First-principles data

[GGA-PBEsol] orthorhombic Y3Tl5 in Cmcm, r²SCAN geometry, b < a < c setting: ballistic conductance per area (across the (111) plane) = 0.315 ×10¹⁵ S/m²
[PBE0-D3(BJ)//ωB97X-D3(BJ)] gas-phase dissociative electron attachment e⁻ + SiH2(NMe2)2 → SiH(NMe2)2 + H⁻ (remark: not checked against measurements): thermochemical threshold energy at 0 K = 3.12 eV
[ωB97X-D3(BJ)] exit-channel complex of the gas-phase RhCl(CO)2 + AlH3 → RhH(CO)2 + AlH2Cl ligand exchange, singlet spin state: entropy at 298 K and 1 bar relative to the separated reactants = -150.0 J/(mol K), Rh-Al distance (additional bond between the two reactants) = 2.47 Å, Rh-Al Mayer bond order (additional bond between the two reactants) = 0.48, Rh-H distance (additional bond between the two reactants) = 1.69 Å, Rh-H Mayer bond order (additional bond between the two reactants) = 0.46, total Hirshfeld charge on the first reactant's atoms = -0.04 e
[optB88-vdW//rev-vdW-DF2] NH2 adsorbed on Rh(211), in-plane cell area 1.07 nm²: mean formation energy per adsorbate (0.9 per nm², against NH3(g) and H2(g)) = -1.00 eV, mean formation energy per adsorbate (3.7 per nm², against NH3(g) and H2(g)) = -0.82 eV, mean formation energy per adsorbate (5.6 per nm², against NH3(g) and H2(g)) = -0.67 eV, mean formation energy per adsorbate (7.5 per nm², against NH3(g) and H2(g)) = -0.54 eV, mean formation energy per adsorbate (9.4 per nm², against NH3(g) and H2(g)) = -0.40 eV, mean formation energy per adsorbate (11.2 per nm², against NH3(g) and H2(g)) = -0.23 eV
[harmonic transition-state theory on r²SCAN+rVV10//rev-vdW-DF2] reaction Ru(PhEt)(chd)* → Ru(cyclo[CH2CHCHCHCHCH])(PhEt)* + H* on Ru(0001) precovered with 10.1 H per nm², 1.59 nm² cell, PhEt: ethylbenzene, chd: 1,3-cyclohexadiene (remark: the same calculation in rev-vdW-DF2 missed its lab check on clean surfaces' barriers; the search may have missed a lower arrangement of the layer; any barrier to entering the layer is left out; may be too fast, as any rise to the separated fragments isn't counted): log10 of the reaction probability per collision from the gas (300 °C, if the layer doesn't block it) = 0.0
[r²SCAN+rVV10] unsupported (201) nanosheet comprising 3 cationic layers of antipolar Pbca-HfO2, Miller indices referred to a 10.0 × 5.2 × 5.0 Å cell, clean surface (remark: not checked against measurements; the film left that phase as it relaxed, and what it became depends on the search): excess stress per face along the cell's 5.21 Å edge (positive if tensile) = -1.35 N/m, excess stress per face perpendicular to the cell's 5.21 Å edge (positive if tensile) = 6.75 N/m, magnitude of the shear excess stress per face along the cell's 5.21 Å edge = 0.69 N/m
[CCSD(T)//PBE0-D3(BJ)] gas-phase reaction Hf(NMe2)3(OtBu) → Hf(NMe2)3(OH) + Me2C=CH2 (remark: not checked against measurements): activation enthalpy at 298 K (one step) = 264.7 kJ/mol
[RPBE//rev-vdW-DF2] the reaction BHI* → BH* + I* on Mo(321) (remark: not checked against measurements): reaction energy (each species adsorbed separately) = -1.67 eV